Computed values

junction between In<sub>0.1875</sub>Al<sub>0.8125</sub>N and Al<sub>0.25</sub>Ga<sub>0.75</sub>N grown on GaN(10−10) by HSE06 with spin–orbit coupling (remark: the electron barrier from the first layer into the second missed its lab check) → electron barrier from the first layer into the second 0.039 eV, computed first layer's gap 3.803 eV
As1 La3 O1 Sb1 (P2<sub>1</sub>/m) by r²SCAN+rVV10 → field gradient Vzz (Sb) 5.69 ×10²¹ V/m², field gradient's asymmetry (Sb) 0.09, quadrupole coupling size (Sb) 74.7 MHz, highest NQR line (Sb) 22.4 MHz, field gradient Vzz (As) 2.10 ×10²¹ V/m², field gradient's asymmetry (As) 0.88
Al1 Fe14 Zn1 (P4/mmm) by r²SCAN with spin–orbit coupling → orbital moments (spins along c, Zn) -0.002 μB, orbital moments (spins along a, Zn) -0.002 μB
tetragonal BiOCl (P4/nmm), vanadium replacing Bi by DD-RSH-CAM (remark: further charges may be stable) → transition level below conduction band (0/-1) 0.77 eV
Cr1 Mn1 V2 (Fm-3m) by DFT-r2SCAN → bulk over shear modulus 1.99, transverse sound speed 2.96 km/s, mean sound speed 3.30 km/s, Debye temperature 422 K
alpha-quartz-type BeF<sub>2</sub>, 300 K by DFT-r2SCAN → lattice thermal conductivity within one 100 nm grain (a) 2.6 W/(m K), lattice thermal conductivity within one 100 nm grain (b) 2.6 W/(m K), lattice thermal conductivity within one 100 nm grain (c) 4.6 W/(m K)
10H-ZnS by DFT-r2SCAN → mean linear thermal expansion (1300 K) 8.6 ppm/K
Fe1 I4 Na1 (I-4) by r²SCAN with spin–orbit coupling → orbital moments (spins along c, I) 0.033 μB, orbital moments (spins along a, I) 0.033 μB
Sb2Po2Se (R-3m) by r²SCAN+rVV10 → formation energy -0.1 eV per atom
Ba2 Bi1 F8 (Imm2) by DFT-r2SCAN → nearest neighbours (Bi–F) 2.13 Å, nearest neighbours (Ba–F) 2.66 Å
Co6Ni5Ir (Cmmm) by DFT-r2SCAN → field gradient Vzz (Ir) -1.93 ×10²¹ V/m², field gradient's asymmetry (Ir) 0.00, quadrupole coupling size (Ir) 38.1 MHz, highest NQR line (Ir) 19.0 MHz
O21 Pb4 Se6 V2 (Fdd2), r²SCAN-relaxed geometry by G₀W₀@r²SCAN, plus r²SCAN's shift by spin-orbit coupling → computed band gap 4.1 eV
α-GeTe (R3m) by vdW-DF2 → elastic constant C33 18.5 GPa, elastic constant C44 10.1 GPa, elastic constant C66 20.2 GPa
KSnAs (P63mc), holes by r²SCAN with spin–orbit coupling (remark: The undoped crystal's own electrons and holes change the coefficient by 10 μV/K or more up to 10¹⁸ per cm³ at 900 K, and the second set's often at heavier doping and lower temperature too. Those values hang on the gap, and on giving electrons and holes the same relaxation time. r2SCAN usually makes a gap too narrow. HSE06 gives these bands a gap of 0.87 eV) → Seebeck coefficient at 600 K (doping 1e+21 per cm³) 43 μV/K
F1 S1 Tb1 (P4/nmm), vanadium replacing Tb by DD-RSH-CAM (remark: 4f levels left out) → transition level above valence band (0/-1) 1.37 eV, transition level below conduction band (0/-1) 1.26 eV
Gd1 Mg1 Rb1 Te3 (Cmcm) by r²SCAN+rVV10 → Neel temperature 1.9 K, mean field temperature 6.6 K
Co1 La2 Ni2 (Immm) by r²SCAN with spin–orbit coupling → magnetic anisotropy constant 0.13 MJ/m³, magnetic anisotropy energy 0.077 meV per magnetic atom
LaCo<sub>5</sub>/6H-SiC(000-1) stack by DFT-r2SCAN → interface energy 1.33 J/m²
Ni1 Si3 Y3 (C2/m) by DFT-r2SCAN → elastic constant (C15) -6.3 GPa, elastic constant (C25) 3.9 GPa, elastic constant (C35) 0.3 GPa
KCuAu2S2 (C2/m) by r²SCAN+rVV10 → field gradient Vzz (Au) -44.0 ×10²¹ V/m², field gradient's asymmetry (Au) 0.10, quadrupole coupling size (Au) 582 MHz, highest NQR line (Au) 291 MHz
BaIr2Zn5 (Immm), 193Ir Mössbauer spectrum by DFT-r2SCAN → quadrupole splitting (Ir) -0.67 mm/s, field gradient Vzz (Ir) -3.98 ×10²¹ V/m², field gradient's asymmetry (Ir) 0.76
MnRh3Ga4 (P4/mmm) by r²SCAN with spin–orbit coupling → orbital moments (spins along c, Mn) 0.026 μB, orbital moments (spins along a, Mn) 0.007 μB
C1 Cr2 Ir1 (P6<sub>3</sub>/mmc), 193Ir Mössbauer spectrum by DFT-r2SCAN → quadrupole splitting (Ir) -1.43 mm/s, field gradient Vzz (Ir) -9.27 ×10²¹ V/m², field gradient's asymmetry (Ir) 0.06
O7 Sc2 Zr2 (C2/m) by DFT-r2SCAN → electron polaron mass 2.3 m_e
O1 Zn1 (P3m1) by r²SCAN with spin–orbit coupling (remark: The undoped crystal's own electrons and holes change the coefficient by 10 μV/K or more up to 10¹⁸ per cm³ at 900 K, and the second set's often at heavier doping and lower temperature too. Those values hang on the gap, and on giving electrons and holes the same relaxation time. r2SCAN usually makes a gap too narrow. HSE06 gives these bands a gap of 2.44 eV) → undoped Seebeck coefficient with scattering by density of states (600 K) -936 μV/K
Ca5 Pt1 (C2/m) by DFT-r2SCAN → field gradient Vzz (Pt) -18.7 ×10²¹ V/m², field gradient's asymmetry (Pt) 0.04
Al2 Cu2 Ir1 Pd1 Ti2 (P-4m2) by DFT-r2SCAN → field gradient Vzz (Ir) 2.22 ×10²¹ V/m², field gradient's asymmetry (Ir) 0.00
Ca1 Mn5 O7 (P2<sub>1</sub>/m) by r²SCAN+U → volume 11 Å³ per atom
Sr2Ca6Pd (Fm-3m) by DFT-r2SCAN → field gradient Vzz (Sr) 0.00 ×10²¹ V/m², field gradient Vzz (Ca) -1.93 ×10²¹ V/m², field gradient's asymmetry (Ca) 0.00, quadrupole coupling size (Ca) 1.91 MHz, highest NQR line (Ca) 0.409 MHz, field gradient Vzz (Pd) 0.00 ×10²¹ V/m²
BaSrBi2O6 (P21) by r²SCAN with spin–orbit coupling (remark: The undoped crystal's own electrons and holes change the coefficient by 10 μV/K or more up to 10¹⁸ per cm³ at 600 K and up to 10¹⁹ at 900 K, and the second set's often at heavier doping and lower temperature too. Those values, of which some even have their sign reversed, hang on the gap, and on giving electrons and holes the same relaxation time. r2SCAN usually makes a gap too narrow. HSE06 gives these bands a gap of 1.01 eV) → undoped conductivity over relaxation time (best conducting, 300 K) 4.2e-05 ×10¹⁸ per Ω m s, undoped conductivity over relaxation time (second, 300 K) 4.1e-05 ×10¹⁸ per Ω m s
C1 Si1 (P3m1), n-type carriers by r²SCAN with spin–orbit coupling → Seebeck coefficient at 300 K (doping 1e+20 per cm³) -112 μV/K
Ir1 Mo1 Nb1 Pt1 (Pmmm) by DFT-r2SCAN → quadrupole coupling size (Mo) 1.22 MHz, highest NQR line (Mo) 0.356 MHz, field gradient Vzz (Ir) -6.00 ×10²¹ V/m², field gradient's asymmetry (Ir) 0.20, quadrupole coupling size (Ir) 118 MHz, highest NQR line (Ir) 59.6 MHz